Bi2Mn3Pb in P63/mmc, no. 194 by a learned potential, on a structure that the potential relaxed and DFT didn't => MLIP-relaxed volume (no DFT relaxation) 23.50 Å³/atom, MLIP formation energy (MLIP-relaxed structure, no DFT relaxation) 0.107 eV/atom, machine-learned force field energy above the hull of competing phases (MLFF-optimised geometry, not optimised by DFT) 107 meV atom⁻¹
NiPd2Te2 in Ibam by DFT (r2SCAN) => net magnetic moment μ 0.0 μ_B/atom
CaPd2H2 in P-3m1 by DFT (r2SCAN) => net magnetic moment μ 0.0 μ_B/atom
NiPt3Y4 in Pm, no. 6 by DFT (r2SCAN) => V/N 22 Å³/atom
Fe2MnNiO6 in R3, no. 146 by r²SCAN+U => calculated density 5.45 g cm⁻³, decomposition energy (negative if stable) 41 meV atom⁻¹
Cs2Sr(O2)2 in I-42d, gap: G0W0 by the Bethe-Salpeter equation (on r²SCAN's bands) => Bethe-Salpeter binding energy Eb of the first singlet exciton 2.017 eV, energy of the first bright exciton relative to the lowest singlet exciton 0.000 meV, total oscillator strength f_tot of the first bright exciton 0.17 per nm³, first bright exciton's oscillator strength in its most strongly absorbed polarisation 0.3 per nm³, exciton singlet–triplet splitting 939.4 meV
Cs4S3Sr in Cmc21, no. 36 by r²SCAN with spin-orbit coupling => VB-edge spin splitting Δv from r2SCAN 17 meV, r2SCAN spin splitting at the conduction band minimum 0.000 meV, Rashba coupling strength αR at the bottom of the conduction band in r2SCAN 0.01 eV Å, valley splitting energy at the top of the valence band with the r2SCAN meta-GGA 0.000 meV
AsCoTe in P212121, no. 19 by DFT (r2SCAN) => net magnetic moment μ 0.0 μ_B/atom
delafossite CoO2Pt by r²SCAN+U => bulk modulus K 262 GPa
BIrPtTh in P3212, no. 153 by DFT (r2SCAN) => calculated density 15.16 g cm⁻³, decomposition energy (negative if stable) 91 meV atom⁻¹, atomisation energy per atom 7.15 eV/atom, N(EF) 0.38 per eV per atom
CoH4Ti in P4/nmm, no. 129 by DFT (r2SCAN) => heat of formation -0.2 eV/atom
Lu2MgSe4 in Imma by r²SCAN+rVV10 => bulk modulus K 55 GPa
paramontroseite VO2 in Pnma by r²SCAN+U => heat of formation -2.4 eV/atom [experimental value: VO2 (II): formation enthalpy = -721 kJ/mol (298 K)]
MnBO3 in Pnma by r²SCAN+U => calculated density 4.05 g cm⁻³, decomposition energy (negative if stable) 57 meV atom⁻¹
Cl4CoCs in I41/a, no. 88 by r²SCAN+U => maximum local magnetic moment 2.87 μB, saturation magnetisation μ_0M_s 0.00 T, ferromagnetic stabilization energy relative to the lowest competing magnetic order -4 meV per magnetic atom
Co3FeMn in P2/m, no. 10 by DFT (r2SCAN) => V/N 12 Å³/atom